{"formula": "Ti5CrRh4(1 0 1)", "sg": "P4/mmm, tetragonal", "case": "11.7 Å film", "xc": "DFT (PBEsol)", "magnetization M [Bohr magnetons per atom]": 0.07}
{"formula": "RhCo", "sg": "C2/m, monoclinic", "xc": "DFT (PBEsol)", "remark": "doubtful", "magnetization M [Bohr magnetons per atom]": 0.86}
{"formula": "FeCoSi", "case": "(010) film, about 7 Å thick, with Hf for the outermost Co", "xc": "hybrid DFT (HSE06)", "magnetization M [Bohr magnetons per atom]": 0.93}
{"formula": "CoPd3", "sg": "I4/mmm, tetragonal", "xc": "DFT (r2SCAN)", "magnetization M [Bohr magnetons per atom]": 0.75, "observed": "CoPd3 (phase not stated): saturation moment per atom 0.85 μB (extrapolated to 0 K and infinite field, magnetic induction)"}
{"formula": "La2Rh2Bi", "case": "(100)-oriented film, about 8 Å thick (on the ordered crystal's own axes), with Nd for the outermost La", "xc": "MS1", "magnetization M [Bohr magnetons per atom]": 0.63}
{"formula": "Sc2RuIr", "case": "(110)-oriented film, about 9 Å thick, with Co for the outermost Ir", "xc": "DFT (r2SCAN)", "magnetization M [Bohr magnetons per atom]": 0.25}
{"formula": "Hf3Cr2N5", "sg": "I4/mmm", "case": "(001) surface, 10.9 Å film", "xc": "DFT (PBEsol)", "magnetization M [Bohr magnetons per atom]": 0.51}
{"formula": "MnCoO4", "sg": "Imma", "xc": "HISS", "magnetization M [Bohr magnetons per atom]": 0.67}
{"formula": "RuCoPbO6", "sg": "P312", "case": "(11-20) surface, 5.0 Å film", "xc": "hybrid DFT (HSE06)", "magnetization M [Bohr magnetons per atom]": 0.33}
{"formula": "Fe3Ni", "sg": "R-3m", "case": "(0001) surface, 4.0 Å film", "xc": "r²SCAN+rVV10", "magnetization M [Bohr magnetons per atom]": 2.38}
{"formula": "Co7Ni2", "sg": "P-31m, trigonal", "xc": "DFT (r2SCAN)", "magnetization M [Bohr magnetons per atom]": 1.57}
{"formula": "MnGe2(1 0 0)", "sg": "I4/mcm, tetragonal", "case": "11.7 Å film", "xc": "DFT (r2SCAN)", "magnetization M [Bohr magnetons per atom]": 1.00}
{"formula": "RuIrCo4", "sg": "Amm2", "case": "(010) surface, 7.8 Å film", "xc": "DFT (PBEsol)", "magnetization M [Bohr magnetons per atom]": 1.18}
{"formula": "Mn2AgAl3", "sg": "P4/mmm, tetragonal", "xc": "DFT (r2SCAN)", "magnetization M [Bohr magnetons per atom]": 0.88}
{"formula": "CoPt2Cu2(11-20)", "sg": "R3m, rhombohedral", "case": "5.3 Å film", "xc": "DFT (r2SCAN)", "magnetization M [Bohr magnetons per atom]": 0.47}
{"formula": "RuCoCu2Al5(0 1 0)", "sg": "Imm2, orthorhombic", "case": "6.2 Å film", "xc": "DFT (r2SCAN)", "magnetization M [Bohr magnetons per atom]": 0.14}
{"formula": "TaNbCrFe", "sg": "P4mm, tetragonal", "xc": "hybrid DFT (HSE06)", "magnetization M [Bohr magnetons per atom]": 0.35}
{"formula": "RuIrCo3", "case": "(010)-oriented film, about 7 Å thick (on the ordered crystal's own axes)", "xc": "hybrid DFT (HSE06)", "magnetization M [Bohr magnetons per atom]": 1.75}
{"formula": "Co3CuAl2(11-20)", "sg": "P3m1, trigonal", "case": "7.8 Å film", "xc": "DFT (PBEsol)", "magnetization M [Bohr magnetons per atom]": 0.59}
{"formula": "PtNi2Cu3(0 1 0)", "sg": "Cm, monoclinic", "case": "7.8 Å film", "xc": "HSE03", "magnetization M [Bohr magnetons per atom]": 0.32}
{"formula": "Ti3In2(10-11)", "sg": "R-3m, rhombohedral", "case": "3.9 Å film", "xc": "DFT (r2SCAN)", "magnetization M [Bohr magnetons per atom]": 0.74}
{"formula": "MgMoF6", "sg": "C2/m, monoclinic", "xc": "vdW-DF-C09", "magnetization M [Bohr magnetons per atom]": 0.25}
{"formula": "MnFeAl2", "case": "(110) film, about 8 Å thick", "xc": "hybrid DFT (HSE06)", "magnetization M [Bohr magnetons per atom]": 1.52}
{"formula": "Pd4AgSn", "case": "(100)-oriented film, about 8 Å thick (on the ordered crystal's own axes), with Ni for the outermost Pd", "xc": "DFT (r2SCAN)", "magnetization M [Bohr magnetons per atom]": 0.25}